DFT results

crystal & system & functional & remark & E_seg vs. substitutional solute in bulk Mo (E_seg < 0: segregation favored) [eV] \\
\hline
Ga at the Σ17 (530)[001] symmetric tilt grain boundary in bcc Mo & substituting on the most compressed Mo site, one solute atom per 0.87 nm² & DFT-r2SCAN & this method missed its lab check & -0.26 \\